TiMoAlN (#187)
functional: PET-MAD-S 1.6 (machine-learned potential)
Hill-averaged shear modulus G_H: 94.76 GPa
E_Hill: 239.8 GPa
C11: 266.4 GPa
C12: 94.41 GPa
C13: 125.0 GPa
C33: 325.9 GPa

MgCd4ZnS6 (#156)
functional: PET-MAD-S 1.6 (machine-learned potential)
Hill-averaged shear modulus G_H: 17.77 GPa
E_Hill: 48.62 GPa
C11: 84.19 GPa
C12: 50.71 GPa
C13: 45.39 GPa
C33: 102.6 GPa